Compound, Symmetry, System, Functional, Calculated band gap [eV], lab value
MnAl3, Pm-3m, at a pressure of 12 GPa, HSE06, 0.00, "MnAl3 (phase not stated) at ambient pressure: band gap = 0 eV (metallic, no gap)"